* Nd2Ge2O7 (P21/c): r2SCAN (remark: 4f levels left out) calculated band gap 4.43 eV
* Li11 N2 S2 (R$\bar{3}$m, No. 166): r2SCAN calculated band gap 0.00 eV
* Ir1 Zn1 (Pm$\bar{3}$m, No. 221): r2SCAN calculated band gap 0.00 eV
* CsBrF$_{4}$ (cesium tetrafluorobromate) (Immm, No. 71): HSE06 calculated band gap 5.08 eV
* B4 Cr1 Sc1 (P6/mmm, No. 191): r2SCAN calculated band gap 0.00 eV
* Hg2 P2 Se6 (P$\bar{1}$, No. 2): HSE06 calculated band gap 1.77 eV
* In1 O3 Sn1 (P$\bar{3}$1m, No. 162): r2SCAN calculated band gap 1.77 eV
* Mg2 O6 Sb1 Sc1 (R3, No. 146): G0W0 with spin-orbit coupling calculated band gap 6.52 eV